| formula | system | functional | remark | result |
|---|---|---|---|---|
| dissociative electron attachment to gas-phase HfOF yielding F⁻ and HfO | - | r2SCAN-D4//ωB97X-D3(BJ) | not checked against measurements | thermochemical threshold at 0 K 3.04 eV |
| gas-phase dissociative ionization e⁻ + CH2NHMe → NHMe⁺ (rearranged) + CH2 + 2 e⁻ | parent molecule: methylaminomethyl radical | r2SCAN-D4//ωB97X-D3(BJ) | not checked against measurements | thermochemical threshold at 0 K 10.18 eV |
| gas-phase dissociative ionization e⁻ + (SiH2O)3 → H5O3Si3⁺ (SMILES O1[SiH]O[SiH2]O[SiH2]1) + H + 2 e⁻ | parent molecule: cyclotrisiloxane | PBE0-D3(BJ)//ωB97X-D3(BJ) | not checked against measurements | thermochemical threshold at 0 K 10.64 eV |
| vacancy on the Zr sublattice at the Si-terminated (010) surface of CrB-type ZrSi | unreconstructed surface, lowest-energy termination | r²SCAN | not checked against measurements; uses lower magnetic states in which it wasn't relaxed | effective formation energy, measured from the perfectly stoichiometric bulk crystal at 300 °C 2.29 eV |